Calculations on cubic CoSi2 (cobalt silicide) [Fm-3m] (C1 (fluorite) structure, fully relaxed tensile deformation in the [100] direction) with r²SCAN (remark: run without spin, though a magnetic state lies lower at the highest stress; past the first instability in r2SCAN) yield a deformation energy ΔE at 15% strain in tension of 90.7 meV/atom, a deformation energy ΔE at 17.5% strain in tension of 119.3 meV/atom, a deformation energy ΔE at 20% strain in tension of 151.2 meV/atom, a deformation energy ΔE at 22.5% strain in tension of 187.3 meV/atom, a deformation energy ΔE at 25% strain in tension of 227.9 meV/atom and a deformation energy ΔE at 27.5% strain in tension of 272.7 meV/atom.
Calculations on hexagonal Si3N4 [P63/m] (isostructural with β-Si3N4, shear plane (10-10), shear direction [-12-10], remaining stresses relaxed) with r²SCAN yield a stored elastic energy under 1.4% shear deformation of 0.8 meV/atom, a stored elastic energy under 3.5% shear deformation of 4.8 meV/atom, a stored elastic energy under 7% shear deformation of 18.9 meV/atom, a stored elastic energy under 10.5% shear deformation of 42.3 meV/atom, a stored elastic energy under 14% shear deformation of 74.5 meV/atom and a stored elastic energy under 17.5% shear deformation of 115.7 meV/atom.
Calculations on trigonal SiO2 [P3121] (α-quartz type, under purely uniaxial tensile stress along [0001]) with r²SCAN yield a deformation energy ΔE at 27.5% strain in tension of 341.4 meV/atom, a deformation energy ΔE at 30% strain in tension of 415.6 meV/atom, a deformation energy ΔE at 32.5% strain in tension of 497.8 meV/atom, a deformation energy ΔE at 35% strain in tension of 587.9 meV/atom, a deformation energy ΔE at 37.5% strain in tension of 685.7 meV/atom and a deformation energy ΔE at 40% strain in tension of 790.9 meV/atom.
Calculations on hexagonal AlN (aluminum nitride) [P63mc] (WZ, uniaxial strain ⊥ (11-20), laterally clamped) with r²SCAN yield a deformation energy ΔE at 18% strain in tension of 321.8 meV/atom and a deformation energy ΔE at 21% strain in tension of 415.1 meV/atom.
With r²SCAN, we obtain for cubic Ge [Fd-3m] ((111)[11-2] shear loading, all other σij = 0) a stored elastic energy under 21% shear deformation of 113.4 meV/atom, a stored elastic energy under 24.5% shear deformation of 144.8 meV/atom, a stored elastic energy under 28% shear deformation of 177.0 meV/atom, a stored elastic energy under 31.5% shear deformation of 209.2 meV/atom, a stored elastic energy under 35% shear deformation of 241.5 meV/atom and a stored elastic energy under 38.5% shear deformation of 273.2 meV/atom.
Calculations on cubic Al [Fm-3m] ((001)[110] shear loading, all other σij = 0) with r²SCAN yield a stored elastic energy under 1.4% shear deformation of 0.5 meV/atom, a stored elastic energy under 3.5% shear deformation of 2.9 meV/atom, a stored elastic energy under 7% shear deformation of 11.3 meV/atom, a stored elastic energy under 10.5% shear deformation of 25.2 meV/atom, a stored elastic energy under 14% shear deformation of 43.5 meV/atom and a stored elastic energy under 17.5% shear deformation of 65.2 meV/atom.
With r²SCAN, we obtain for an ordered alloy with P on 1 of 4 As sites in GaAs [F-43m] (neutral Ga4As3P cell of symmetry P-43m, in shear on (111) along [11-2], other stresses relaxed) a stored elastic energy under 21% shear deformation of 100.3 meV/atom, a stored elastic energy under 24.5% shear deformation of 130.6 meV/atom, a stored elastic energy under 28% shear deformation of 162.8 meV/atom, a stored elastic energy under 31.5% shear deformation of 196.4 meV/atom, a stored elastic energy under 35% shear deformation of 230.1 meV/atom and a stored elastic energy under 38.5% shear deformation of 263.7 meV/atom.
Calculations on ordered Ge-for-Si substitution (1 per 8 Si sites) in Si [Fd-3m] (P-43m Si7Ge cell, zero net charge, (111)[11-2] shear deformation with all other strains free to relax) with r²SCAN yield a stored elastic energy under 42% shear deformation of 373.1 meV/atom and a stored elastic energy under 45.5% shear deformation of 413.2 meV/atom.
With r²SCAN, we obtain for rhombohedral LiNbO3 (lithium niobium oxide) [R3c] (LiNbO3-type, uniaxial compression along [10-10], other stress components relaxed) (remark: past the first instability in r2SCAN) an energy increase ΔE over the unstrained state at 18% compressive strain of 261.8 meV/atom, an energy increase ΔE over the unstrained state at 20% compressive strain of 330.9 meV/atom, an energy increase ΔE over the unstrained state at 21% compressive strain of 368.3 meV/atom and an energy increase ΔE over the unstrained state at 22% compressive strain of 406.6 meV/atom.
With r²SCAN, we obtain for monoclinic Ga2O3 (gallium oxide) [C2/m] (monoclinic β-Ga₂O₃ type, a > c > b, β = 104°, strained along the (100) normal with no transverse strain) a deformation energy ΔE at 1.2% strain in tension of 1.0 meV/atom, a deformation energy ΔE at 3% strain in tension of 6.4 meV/atom, a deformation energy ΔE at 6% strain in tension of 24.5 meV/atom and a deformation energy ΔE at 7.5% strain in tension of 37.1 meV/atom.
Calculations on cubic intermetallic NiAl [Pm-3m] (stretched equally in all directions within (110), thickness unconstrained) with r²SCAN yield an energy relative to the unstrained crystal at 0.8% in-plane biaxial strain of 1.6 meV/atom, an energy relative to the unstrained crystal at 2% in-plane biaxial strain of 9.8 meV/atom, an energy relative to the unstrained crystal at 4% in-plane biaxial strain of 36.8 meV/atom, an energy relative to the unstrained crystal at 6% in-plane biaxial strain of 77.4 meV/atom, an energy relative to the unstrained crystal at 8% in-plane biaxial strain of 128.1 meV/atom and an energy relative to the unstrained crystal at 10% in-plane biaxial strain of 185.6 meV/atom.
With r²SCAN, we obtain for ordered Cd-for-Ga substitution (1 per 8 Ga sites) in GaN (gallium nitride) [P63mc] (wurtzite, charge-neutral Ga7CdN8 supercell, space group P3m1, (10-10)[-12-10] shear, other stress components relaxed) (remark: run without spin, though a magnetic state lies lower at the highest stress) a stored elastic energy under 1.4% shear deformation of 0.6 meV/atom, a stored elastic energy under 3.5% shear deformation of 3.6 meV/atom, a stored elastic energy under 7% shear deformation of 14.3 meV/atom, a stored elastic energy under 10.5% shear deformation of 32.0 meV/atom, a stored elastic energy under 14% shear deformation of 56.7 meV/atom and a stored elastic energy under 17.5% shear deformation of 87.9 meV/atom.
With r²SCAN, we obtain for Ru [P63/mmc] (in biaxial tension in (10-10), equal strains in the plane, free along its normal) (remark: past the first instability in r2SCAN) an energy relative to the unstrained crystal at 15% in-plane biaxial strain of 822.9 meV/atom and an energy relative to the unstrained crystal at 16% in-plane biaxial strain of 895.3 meV/atom.
Calculations on cubic intermetallic RuAl [Pm-3m] (equitriaxial tensile stress state) with r²SCAN (remark: run without spin, though a magnetic state lies lower at the highest stress; past the first instability in r2SCAN) yield an elastic strain energy per atom at an average linear strain of 12% of 807.3 meV/atom, an elastic strain energy per atom at an average linear strain of 14% of 1034.1 meV/atom, an elastic strain energy per atom at an average linear strain of 16% of 1271.9 meV/atom, an elastic strain energy per atom at an average linear strain of 18% of 1516.9 meV/atom and an elastic strain energy per atom at an average linear strain of 20% of 1765.5 meV/atom.
Calculations on hexagonal Co [P63/mmc] (compression ∥ [0001], all other σij = 0) with PBEsol yield an energy increase ΔE over the unstrained state at 0.8% compressive strain of 0.8 meV/atom, an energy increase ΔE over the unstrained state at 2% compressive strain of 5.5 meV/atom, an energy increase ΔE over the unstrained state at 4% compressive strain of 23.0 meV/atom, an energy increase ΔE over the unstrained state at 6% compressive strain of 53.6 meV/atom, an energy increase ΔE over the unstrained state at 8% compressive strain of 97.8 meV/atom and an energy increase ΔE over the unstrained state at 10% compressive strain of 154.4 meV/atom.
Calculations on Rh [Fm-3m] (in compression along [100], other stresses relaxed) with r²SCAN yield an energy increase ΔE over the unstrained state at 0.8% compressive strain of 0.9 meV/atom, an energy increase ΔE over the unstrained state at 2% compressive strain of 5.7 meV/atom, an energy increase ΔE over the unstrained state at 4% compressive strain of 23.2 meV/atom, an energy increase ΔE over the unstrained state at 6% compressive strain of 52.2 meV/atom, an energy increase ΔE over the unstrained state at 8% compressive strain of 92.4 meV/atom and an energy increase ΔE over the unstrained state at 10% compressive strain of 142.7 meV/atom.
With r²SCAN, we obtain for cubic Ir [Fm-3m] (under uniaxial tension along [210], all other stress components relaxed) (remark: past the first instability in r2SCAN) a deformation energy ΔE at 8.8% strain in tension of 145.3 meV/atom, a deformation energy ΔE at 10% strain in tension of 179.8 meV/atom, a deformation energy ΔE at 11.2% strain in tension of 214.1 meV/atom and a deformation energy ΔE at 12.5% strain in tension of 246.9 meV/atom.
With r²SCAN, we obtain for CaF2 [Fm-3m] (fluorite-type structure, in tension along [110], other stresses relaxed) (remark: past the first instability in r2SCAN) a deformation energy ΔE at 27.5% strain in tension of 194.0 meV/atom, a deformation energy ΔE at 30% strain in tension of 218.4 meV/atom and a deformation energy ΔE at 32.5% strain in tension of 242.4 meV/atom.
Calculations on rhombohedral Al2O3 (aluminum oxide) [R-3c] (corundum prototype, [2-1-13] tensile test, uniaxial stress state) with r²SCAN yield a deformation energy ΔE at 10.6% strain in tension of 97.0 meV/atom, a deformation energy ΔE at 11.2% strain in tension of 105.3 meV/atom and a deformation energy ΔE at 12.5% strain in tension of 120.6 meV/atom.
With r²SCAN, we obtain for cubic Ta [Im-3m] (uniaxial deformation normal to the (111) planes, Poisson effect suppressed) a deformation energy ΔE at 1.2% strain in tension of 2.4 meV/atom, a deformation energy ΔE at 3% strain in tension of 14.6 meV/atom, a deformation energy ΔE at 6% strain in tension of 55.7 meV/atom, a deformation energy ΔE at 9% strain in tension of 117.5 meV/atom, a deformation energy ΔE at 12% strain in tension of 193.8 meV/atom and a deformation energy ΔE at 15% strain in tension of 278.6 meV/atom.
With r²SCAN, we obtain for RuSi [Pm-3m] (in tension along [111], other stresses relaxed) a deformation energy ΔE at 1% strain in tension of 0.8 meV/atom, a deformation energy ΔE at 2.5% strain in tension of 4.9 meV/atom, a deformation energy ΔE at 5% strain in tension of 19.3 meV/atom and a deformation energy ΔE at 7.5% strain in tension of 41.6 meV/atom.
With PBEsol, we obtain for cubic Ni [Fm-3m] ((111)[11-2] shear loading, all other σij = 0) a stored elastic energy under 1.4% shear deformation of 0.5 meV/atom, a stored elastic energy under 3.5% shear deformation of 3.1 meV/atom, a stored elastic energy under 7% shear deformation of 11.6 meV/atom, a stored elastic energy under 10.5% shear deformation of 23.4 meV/atom, a stored elastic energy under 12.2% shear deformation of 30.1 meV/atom and a stored elastic energy under 14% shear deformation of 37.1 meV/atom.
With r²SCAN, we obtain for cubic InP (indium phosphide) [F-43m] (under uniaxial tension along [110], all other stress components relaxed) a deformation energy ΔE at 1% strain in tension of 0.7 meV/atom, a deformation energy ΔE at 2.5% strain in tension of 4.5 meV/atom, a deformation energy ΔE at 5% strain in tension of 17.1 meV/atom, a deformation energy ΔE at 7.5% strain in tension of 36.8 meV/atom, a deformation energy ΔE at 10% strain in tension of 62.2 meV/atom and a deformation energy ΔE at 12.5% strain in tension of 92.4 meV/atom.
With r²SCAN, we obtain for tetragonal WSi2 (tungsten silicide) [I4/mmm] (C11b phase, under uniaxial tensile stress along [100]) a deformation energy ΔE at 1% strain in tension of 1.7 meV/atom, a deformation energy ΔE at 2.5% strain in tension of 10.4 meV/atom, a deformation energy ΔE at 5% strain in tension of 39.6 meV/atom, a deformation energy ΔE at 7.5% strain in tension of 84.5 meV/atom, a deformation energy ΔE at 10% strain in tension of 142.8 meV/atom and a deformation energy ΔE at 12.5% strain in tension of 212.2 meV/atom.